First-principles data

a-InGaZnO4 at a low density of 4.75 g/cm³, In atom (neighbours O at 2.10, 2.11, 2.15, 2.17 and 2.29 Å; nearest metal Zn at 3.02 Å; 2.97 Å from the defect) at interstitial H (charge +1; as a hydroxyl; nearest metals Ga at 2.5 Å, In at 2.8 Å, In at 2.9 Å, In at 3.0 Å and In at 3.0 Å) by LAK on r2SCAN geometries (remark: such values missed their lab check, which had only other elements; a learned potential made the glass; includes a lasting rearrangement of the glass) -> ¹¹⁵In quadrupole coupling C_Q (eQV_zz/h) 282 MHz, EFG tensor asymmetry 0.36